{"compound": "clean α-Al₂O₃(0001)", "system": "surface Al atom (bonded to 5 O; 1.5 Å below the adsorbate-free surface's top heavy atom) beside intact adsorbed WF6, coverage 0.73 per nm²", "method": "HSE06 ΔSCF on r2SCAN+rVV10 geometries", "remark": "its lab check passed, but had no case like this; partly dissociated, with a bond stretched by over 18%; its calibration, in a metal, may not carry over; at best metastable, as a reacted form is lower; a bond of the surface opens", "Al 2p3/2 BE (vs. E_vac of the adsorbate-free surface, one-point calibration to experiment) [eV]": 78.82}